| compound | space group | system | theory | remark | result |
|---|---|---|---|---|---|
| KCN | R3m | - | LDA | - | hole effective mass (harmonic mean over directions) 2.950 m_e |
| GeAt₂ | P6₃mc | - | MS2 | - | hole effective mass (harmonic mean over directions) 1.132 m_e |
| octafluoronaphthalene (C₁₀F₈) | - | - | rev-vdW-DF2 | - | hole effective mass (harmonic mean over directions) 6.577 m_e |
| InAsO₄ | P2₁/c | - | r²SCAN | doubtful: two programs disagree under PBEsol | hole effective mass (harmonic mean over directions) 1.600 m_e |
| GeH₃BCl₅PSi | P2₁/m | at 1 GPa | r2SCAN-L | doubtful | hole effective mass (harmonic mean over directions) 1.932 m_e |
| ordered Ba₂Sn₀.₇₅Ge₀.₂₅P₂ | P1 | -1.6% biaxial strain in the (001) plane | r²SCAN | - | hole effective mass (harmonic mean over directions) 0.625 m_e; energy relative to the unstrained structure 4.296 meV atom⁻¹; mean in-plane stress (negative in compression) -1.315 GPa |
| Ag₃NO₃Se | R3c | +1.5% uniaxial strain along [1-100] | r²SCAN | doubtful | hole effective mass (harmonic mean over directions) 1.503 m_e |
| CaGaAsO | P6₃mc | +0.75% shear strain between [0001] and [1-100] | r2SCAN+D4 | - | hole effective mass (harmonic mean over directions) 0.237 m_e; energy relative to the unstrained structure 0.127 meV atom⁻¹; tangential stress 0.262 GPa |
| GeBr₄ | C2/c | at 8 GPa | r2SCAN+D3(BJ) | doubtful | hole effective mass (harmonic mean over directions) 0.621 m_e |
| magnesium cadmium sulfide MgCd₅S₆ | C222 | - | LDA | - | hole effective mass (harmonic mean over directions) 0.337 m_e |
| Ca₂TeF₂ | P3̄m1 | -0.5% biaxial strain in the (11-20) plane | r2SCAN+SOC | doubtful | hole effective mass (harmonic mean over directions) 0.588 m_e |
| potassium gold cadmium sulfide KAuCdS₂ | P2/c | +1% uniaxial strain along [100], other dimensions held | PBEsol | - | hole effective mass (harmonic mean over directions) 0.903 m_e; energy relative to the unstrained structure 0.149 meV atom⁻¹; tension-positive uniaxial stress 0.354 GPa |
| GeSSe | Ima2 | on the lattice of SiSSe | MGGAC | - | hole effective mass (harmonic mean over directions) 1.916 m_e |
| C₄H₅N₃O₅ | P1̄ | -2.4% biaxial strain in the (001) plane | rVV10 | doubtful | hole effective mass (harmonic mean over directions) 3.802 m_e |
| TiRuAl₂ intermetallic | F4̄3m | +2.25% biaxial strain in the (111) plane, other dimensions held | MVS | - | hole effective mass (harmonic mean over directions) 0.617 m_e |
| Al₃SbO₇ | R3m | - | rSCAN | - | hole effective mass (harmonic mean over directions) 2.469 m_e |
| C₅H₈Te₃ | C2/c | - | LDA | - | hole effective mass (harmonic mean over directions) 1.412 m_e |
| C6H10F6N2Si | P2/c | - | r2SCAN+D3(BJ) | doubtful | hole effective mass (harmonic mean over directions) 5.561 m_e |
| YAuOS | Cmme | +2% biaxial strain in the (001) plane | GLLB-SC | - | hole effective mass (harmonic mean over directions) 0.403 m_e |
| C₅H₄Br₂OS₂ | C2/c | at 1 GPa | vdW-DF-cx | - | hole effective mass (harmonic mean over directions) 0.978 m_e |
| Ga2SeS | R3m | - | r2SCAN+rVV10 | - | hole effective mass (harmonic mean over directions) 0.400 m_e |
| AlN | F-43m | at 9 GPa | PBEsol | doubtful | hole effective mass (harmonic mean over directions) 0.674 m_e |
| zirconium molybdenum sulfide ZrMo₂S₈ | P3̄m1 | - | mTASK | - | hole effective mass (harmonic mean over directions) 0.781 m_e |
| S | P1̄ | at 0.5 GPa | PBEsol+D3 | - | hole effective mass (harmonic mean over directions) 2.441 m_e |
| Al2AgAuO4 | P-6m2 | - | PBEsol | - | hole effective mass (harmonic mean over directions) 0.434 m_e; Voigt–Reuss–Hill shear modulus 68.26 GPa; modulus of elasticity (Hill average) 182.0 GPa; stiffness matrix element C11 309.6 GPa; stiffness matrix element C12 93.00 GPa |
| BaAlBO₃F₂ | P6₃/m | at 8 GPa | r²SCAN | doubtful | hole effective mass (harmonic mean over directions) 5.268 m_e |
| PdTe₂Br₆ | P1̄ | at 6 GPa | MS-B86bl | - | hole effective mass (harmonic mean over directions) 0.594 m_e |
| Cd3Mg2SSe4 | R3m | - | r²SCAN | - | hole effective mass (harmonic mean over directions) 0.427 m_e |
| cesium lanthanum sulfide CsLaS₂ | R3̄m | +0.8% biaxial strain in the (11-20) plane | PBEsol | doubtful | hole effective mass (harmonic mean over directions) 0.768 m_e |
| Hg3SbI3 | Pm | - | LDA | doubtful: the gap is so narrow that the bands may be inverted | hole effective mass (harmonic mean over directions) 0.053 m_e |
| titanium platinum selenide TiPt₂Se₆ | C2/m | - | r2SCAN+D3(BJ) | - | hole effective mass (harmonic mean over directions) 0.668 m_e |
| ordered Cu₂Cd₀.₅Hg₀.₅I₄ | Amm2 | - | LDA | - | hole effective mass (harmonic mean over directions) 0.426 m_e |